DFT results

PBE0 predicts that a Sr–Si defect pair (Sr(Hf)–Si(Hf)) in monoclinic HfO2 in P21/c (remark: some electrons of Si_Hf–Sr_Hf(-4) may be the host's own; some electrons of Si_Hf(-2) may be the host's own) has a pairing energy for (Si(Hf)-Sr(Hf))^4- formed from Si(Hf)^2- + Sr(Hf)^2- (energy released on pairing) of -0.23 eV.